DFT results

At the r²SCAN+rVV10 level, InSbSe in Pm, no. 6 shows a ΔHf of -0.41 eV per atom.

At the r²SCAN level, CaMg(AsO4)(OH) in P212121 shows a volume of 11.0 Å³ per atom.

At the r²SCAN level, Li2Ti2As2O in I4/mmm shows a volume of 15.9 Å³ per atom.

At the r²SCAN level, Ta4Mo3PtC6 in P-6m2, no. 187 shows a magnetic moment per atom of 0.00 μ_B/atom.

According to r²SCAN, Pb4TiO6 in Cc, no. 9 has a calculated density of 7.72 g/cm^3, an energy above the lowest-energy combination of other phases of 101 meV per atom and a cohesive energy of 4.74 eV per atom.

According to the study of a defect (r²SCAN, against HSE06's band edges), interstitial hydrogen (H_{i}) in Ba3In3Ge2TaO14 in P3, no. 143 has an E_f(defect) at EF = (EV + EC)/2 for the most favorable chemical potentials of -0.01 eV.

According to r²SCAN, InVO2 in C2/m, no. 12 has a modulus of rigidity (G) of 53 GPa and a Young's modulus (Y) of 139 GPa.

At the r²SCAN+rVV10 level, the (110) surface of Zn2InCl5 in Fd-3m, no. 227 (remark: perhaps lowered by a distortion) shows a surface energy per unit area of 0.21 J/m^2.

At the PBEsol level, the (100) surface of InGa2AlO6 in C2/m shows a surface energy per unit area of 0.58 J/m^2.

According to r²SCAN+rVV10, RaPt2 in P6/mmm, no. 191 has a magnetic moment per atom of 0.00 μ_B/atom.

According to r²SCAN+rVV10, the (105) surface of Lu2Pd in I4/mmm, no. 139 has an electron work function of 3.38 eV.

At the DD-r²SCANH with spin-orbit coupling level, Zn4In8Se15S in R3m, no. 160 shows a theoretical bandgap energy of 1.35 eV.

According to r²SCAN, the (001) surface of Ba3Bi2Zn2Sc2O5 in I4/mmm, no. 139 (remark: may be polar) has a surface energy per unit area of 0.78 J/m^2.

According to HSE06, CuHg2BS4 in I-4, no. 82 has a theoretical lowest direct bandgap of 1.25 eV and a theoretical band gap with SOC of 1.26 eV.

At the r²SCAN level, Os3IrAlSi3 in R-3m, no. 166 shows a modulus of rigidity (G) of 133 GPa and a Young's modulus (Y) of 348 GPa.

According to r²SCAN, Zr6Pd16Al7 in Fm-3m, no. 225 has a theoretical bandgap energy of 0.00 eV.

At the r²SCAN, against HSE06's band edges level, interstitial hydrogen (H_{i}) in MgGa2Te4 in I-4, no. 82 shows a position of the defect's donor level below E_CBM of 1.02 eV, an acceptor level above the VBM of 1.24 eV, a distance of the deepest charge transition level from the closer band edge of 1.02 eV and a formation energy of interstitial H⁺ with the Fermi level at the valence band maximum of 0.63 eV.

According to r²SCAN, HfNi4Cu in P6_3mc, no. 186 has a volume of 12.2 Å³ per atom.

According to r²SCAN+U, NaCrGe2O6 in C2/c, no. 15 has a ΔHf of -2.09 eV per atom.

According to r²SCAN, the (102) surface of FeCo2Si3 in P2_12_12_1, no. 19 has an electron work function of 4.99 eV.

According to r²SCAN, Pt2In3 in P-3m1, no. 164 has a volume of 20.2 Å³ per atom.

According to r²SCAN+rVV10, BaMg3HgTe5 in P2_13, no. 198 has a theoretical bandgap energy of 1.75 eV.

At the r²SCAN+rVV10 level, the (051) surface of CuHgZnBeAlTe5 in C2, no. 5 shows a surface energy per unit area of 0.48 J/m^2.

At the r²SCAN+rVV10 level, MoTeF10 in P2_1, no. 4 shows a volume of 14.5 Å³ per atom.

At the r²SCAN level, MgZrN2 in I41/amd shows a modulus of rigidity (G) of 143 GPa and a Young's modulus (Y) of 345 GPa.

According to r²SCAN, the (103) surface of Tb3Ni4P4 in Immm, no. 71 (no spin) has a surface energy per unit area of 1.48 J/m^2.

According to r²SCAN+rVV10, In2SbSe2 in C2/m has a calculated density of 5.99 g/cm^3, an energy above the lowest-energy combination of other phases of 1 meV per atom and a cohesive energy of 3.22 eV per atom.

According to HSE06, Ag24(CO4)(AsO4)6(SO4) in R3 has a theoretical bandgap energy of 1.24 eV.

At the OFR2 level, Ni3AuN in Pm-3m, no. 221 shows a calculated density of 11.82 g/cm^3 and an electronic density of states at the Fermi level N(EF) of 0.94 per eV per atom.

At the r²SCAN level, LuTi7N8 in Fm-3m shows a calculated density of 6.52 g/cm^3, an energy above the lowest-energy combination of other phases of 54 meV per atom, a cohesive energy of 6.62 eV per atom and an electronic density of states at the Fermi level N(EF) of 0.41 per eV per atom.

According to r²SCAN, Ti3Si2 in P6_3mc, no. 186 has a volume of 15.2 Å³ per atom.

At the an optimally tuned hybrid with spin-orbit coupling level, MgZnAl4O8 in R-3m, no. 166 shows a theoretical bandgap energy of 8.09 eV.